First-principles data

compound  system  functional  result
aqueous [Au(C3H3O4)(OH)]⁻  linear, singlet, ligand bound by 1 carboxyl O, protonated at carboxyl O; ligand, in any protonation state: malonate  ωB97M-V/SMD//B3LYP-D4 with no outer waters  q_IAO(Au) 0.47 e; intrinsic atomic orbital charge on the malonate ligand -0.78 e; hydroxide ligand IAO charge -0.69 e; net atomic charge of the most positive H from IAO population analysis 0.395 e
[AuBr3(H2O)]⁰(aq)  square-planar configuration, multiplicity 1  ωB97M-V/SMD//B3LYP-D4 with no outer waters  q_IAO(Au) 1.05 e; mean IAO charge of the coordinated bromine atoms -0.41 e; intrinsic atomic orbital (IAO) charge of the aqua ligand 0.19 e; net atomic charge of the most positive H from IAO population analysis 0.454 e